Computed values

At the DFT-r2SCAN level, carbon replacing oxygen (CO) in monoclinic hafnia [P21/c] (oxygen site having 3 hafnium neighbours, mean distance 2.08 Å, excess of spin-up over spin-down worth 0 μB at charge +6 and 1 μB at charge +5) (remark: it has rearranged away from the named sites; one charge is never the lowest (negative U); an unsure charge correction; such values missed their lab check) shows an emission width at 0 K (electron capture at charge +6) of 0.44 eV.